Calculations on Be3Mg2CdSe6 (C2) with LDA yield a mixing enthalpy with respect to P-4m2 BeMgSe2 and P-4m2 BeCdSe2 of -1.899 meV per atom.